First-principles data

- Sc5GeS4 in I4/m: RPBE Ead of N using RPBE 0.27 eV
- (100)-oriented Mn3GaN surface in No. 221: RPBE Ead of N using RPBE -0.34 eV
- (10-1)-oriented Fe4Al3Si surface in No. 2, slab: large: RPBE Ead of N using RPBE -0.91 eV, Ead of O using RPBE -0.76 eV, DFT-RPBE ΔΔE_ads(N − O) -0.15 eV
- (210)-oriented ScRuP surface in No. 62: RPBE Ead of N using RPBE -0.41 eV
- (105)-oriented α-ThSi2-type LaGe2 surface: RPBE Ead of N using RPBE -0.23 eV
- (11-21)-oriented ZrSn2 surface in No. 180: RPBE Ead of N using RPBE -1.04 eV
- Yb4Bi3 in I-43d, (310) surface: RPBE (remark: relaxed again to a volume 9% larger than its try's) Ead of N using RPBE 0.11 eV
- (110)-oriented antiperovskite Ca3SnO surface in No. 221: RPBE Ead of N using RPBE -0.08 eV
- Mn2FeAl3 in P4/mmm, (103) surface: RPBE Ead of N using RPBE -0.57 eV
- (001)-oriented Y5Ge4 surface in No. 64: RPBE Ead of N using RPBE -1.47 eV, NH adsorption energy using the revised PBE functional of Hammer, Hansen and Nørskov -1.55 eV, difference in adsorption energy (N minus NH) calculated with the RPBE functional 0.08 eV
- (10-12)-oriented SrYIn surface in No. 194: RPBE Ead of N using RPBE -2.39 eV
- (011)-oriented Hf3Mn2Ga6 surface in No. 59: RPBE Ead of N using RPBE -1.21 eV